Computed values

hydroxylated β-Ga2O3(010) (5.8 terminal and 5.8 bridging OH/nm²) after adsorption of 2.9 HCl/nm², removal of one surface atom as H2O(g), 1.37 nm^2 surface supercell
functional: HSE06//r²SCAN+rVV10
remark: not checked against measurements; an upper bound
lowest removal energy found among the sites, with any ligands supplied by the surface: 0.34 eV

Si0.5Ge0.5(100)(2×1) with one H on each dimer atom and 3.3 HCl per nm² adsorbed onto it, removal of one surface atom as SiCl4(g), 1.23 nm^2 surface supercell
functional: rev-vdW-DF2//r²SCAN+rVV10
remark: not checked against measurements; a rebuilt layer, which a real surface needn't reach; an upper bound; one random arrangement of the alloy
lowest removal energy found among the sites, with any ligands supplied by the surface: 0.51 eV

initially bare GaN(10-10), after adsorbing 3.0 HF per nm², removal of one surface atom as NH3(g), 0.99 nm² cell
functional: RPBE//r²SCAN+rVV10
remark: not checked against measurements; an upper bound
lowest removal energy found among the sites, with any ligands supplied by the surface: 4.75 eV

initially bare amorphous InGaZnO4, after adsorbing 7.7 HF per nm², removal of one surface atom as H2O(g), 1.16 nm² cell
functional: rev-vdW-DF2//r²SCAN+rVV10
remark: not checked against measurements; a rebuilt layer, which a real surface needn't reach; an upper bound; one patch of a glass that a learned potential made
lowest removal energy found among the sites, with any ligands supplied by the surface: 1.02 eV

Ge(100)-p(2×2) + 15.6 F/nm², adsorbed on the bare buckled-dimer surface, removal of one surface atom as GeF4(g), 1.28 nm^2 surface supercell
functional: r²SCAN+rVV10
remark: not checked against measurements; a rebuilt layer, which a real surface needn't reach; an upper bound
lowest removal energy found among the sites, with any ligands supplied by the surface: 1.67 eV

I/Cu(111) with 13.7 I atoms nm⁻² adsorbed on the originally clean surface, removal of one surface atom as CuI(g), 0.66 nm^2 surface supercell
functional: rev-vdW-DF2//r²SCAN+rVV10
remark: not checked against measurements; a rebuilt layer, which a real surface needn't reach; an upper bound; r2SCAN+rVV10's magnetism here may be an artefact
lowest removal energy found among the sites, with any ligands supplied by the surface: 3.02 eV

F/Al(110) with 8.9 F atoms nm⁻² adsorbed on the originally clean surface, removal of one surface atom as AlF3(g), 0.90 nm^2 surface supercell
functional: rev-vdW-DF2//r²SCAN+rVV10
remark: not checked against measurements; a rebuilt layer, which a real surface needn't reach; an upper bound
lowest removal energy found among the sites, with any ligands supplied by the surface: 1.88 eV

α-cristobalite SiO2(101) precovered with 4.9 F/nm², with a further 2.5 HF/nm² adsorbed, removal of one surface atom as H2O(g), 1.63 nm^2 surface supercell
functional: rev-vdW-DF2//r²SCAN+rVV10
remark: not checked against measurements; a rebuilt layer, which a real surface needn't reach; an upper bound
lowest removal energy found among the sites, with any ligands supplied by the surface: 3.99 eV

4H-SiC(0001), with one H on each top Si atom, after adsorbing 4.1 H per nm², removal of one surface atom as CH4(g), 0.98 nm^2 surface supercell
functional: RPBE//r²SCAN+rVV10
remark: not checked against measurements; a rebuilt layer, which a real surface needn't reach; an upper bound; on the hexagonally stacked one of this polytype's two terraces
lowest removal energy found among the sites, with any ligands supplied by the surface: 1.38 eV

I/Pt(111) with 5.0 I atoms nm⁻² adsorbed on the originally clean surface, removal of one surface atom as Pt(g), 0.80 nm^2 surface supercell
functional: r²SCAN+rVV10
remark: not checked against measurements; an upper bound
lowest removal energy found among the sites, with any ligands supplied by the surface: 6.55 eV

initially bare Ni(100), after adsorbing 1.0 N per nm², removal of one surface atom as Ni(g), 0.96 nm² cell
functional: rev-vdW-DF2//r²SCAN+rVV10
remark: not checked against measurements; an upper bound; its electronic state is in doubt
lowest removal energy found among the sites, with any ligands supplied by the surface: 5.68 eV

initially bare TiN(100), after replacing 2.8 N per nm² by 2 O each, removal of one surface atom as TiO2(g), 0.71 nm^2 surface supercell
functional: rev-vdW-DF2//r²SCAN+rVV10
remark: not checked against measurements; a rebuilt layer, which a real surface needn't reach; an upper bound
lowest removal energy found among the sites, with any ligands supplied by the surface: 5.70 eV

initially bare wurtzite ZnO(10-10), after adsorbing 6.0 HCl per nm², removal of one surface atom as H2O(g), 1.34 nm² cell
functional: HSE06//r²SCAN+rVV10
remark: not checked against measurements; an upper bound
lowest removal energy found among the sites, with any ligands supplied by the surface: 0.99 eV

Si(111) slab with H surface coverage of 2.6 atoms per square nanometre, built from the bare (2×2) surface with adatoms and rest atoms, removal of one surface atom as SiH(g), 1.53 nm^2 surface supercell
functional: r²SCAN+rVV10
remark: not checked against measurements; a rebuilt layer, which a real surface needn't reach; an upper bound
lowest removal energy found among the sites, with any ligands supplied by the surface: 5.12 eV

initially bare monoclinic ZrO2(-111), after adsorbing 10.5 HF per nm², removal of one surface atom as H2O(g), 1.33 nm² cell
functional: rev-vdW-DF2//r²SCAN+rVV10
remark: not checked against measurements; a rebuilt layer, which a real surface needn't reach; an upper bound
lowest removal energy found among the sites, with any ligands supplied by the surface: 0.93 eV

initially bare NiSi(010), in the setting Pnma, whose b is the shortest axis, after adsorbing 7.1 Cl per nm², removal of one surface atom as NiCl2(g), 1.13 nm² cell
functional: rev-vdW-DF2//r²SCAN+rVV10
remark: not checked against measurements; a rebuilt layer, which a real surface needn't reach; an upper bound; the starting surface has a lower form
lowest removal energy found among the sites, with any ligands supplied by the surface: 4.43 eV